rhombohedral Pt3GaO8 (R-3m), Ga-site Si, 1 out of 4
functional: r²SCAN+rVV10
density of states within about 0.4 eV of the Fermi level: 0.527 states/eV per atom

monoclinic Fe2BiSb3F16 (Cm)
functional: PBEsol
volume: 14.6 Å³ per atom

2H-niobium disulphide, Nb-site Ni, 1 out of 8
functional: optB86b-vdW
remark: doubtful: the cells may differ in a second way, such as a distortion that only some of them made, so their differences needn't come from the stated change
density of states within about 0.4 eV of the Fermi level: 0.561 states/eV per atom

monoclinic Ta3Nb5As3P5 (Cm), neutral vacant Nb site (next to 4 As and 2 P), 32-atom host supercell
functional: N12
density of states within about 0.4 eV of the Fermi level: 0.451 states/eV per atom

monoclinic Sc2FeZnB (C2/m)
functional: r2SCAN
density of states within about 0.4 eV of the Fermi level: 0.622 states/eV per atom
spin polarisation near the Fermi level: -35.84 %
largest spin moment on one atom: 1.618 μB

monoclinic Cu2In2SiS6 (Cc), neutral vacant Cu site (site 2 of 2), 44-atom host supercell
functional: DD-r²SCANH
remark: doubtful: a hybrid seldom loses a moment, so this one has probably kept a false state from its start
calculated gap between filled and empty levels: 0.000 eV
net spin moment of the cell: 0.000 μB
largest spin moment on one atom: 0.119 μB

(001) tetragonal Ta8Au surface (I4/mmm), t_film = 3.4 Å
functional: HSE06
calculated band gap: 0.00 eV

Ba3Hf2ZrO9 (P-3m1), N substituting for O (next to 1 Hf and 1 Zr), 1 in 18
functional: vdW-DF2
net spin moment of the cell: 1 μB
largest spin moment on one atom: 0.798 μB